First-principles data

- an interstitial O2 molecule in amorphous InGaZnO4 (cooled at 270 K/ps): HSE06 hybrid DFT (remark: a learned potential made the glass; not checked against measurements; it may sooner change its charge at most sites; a lower hop is often missed; one hop doesn't show how mobile it is) site-to-site standard deviation of the lowest activation energy for a single O₂ hop (sites beside voids, charge 0) 1.52 eV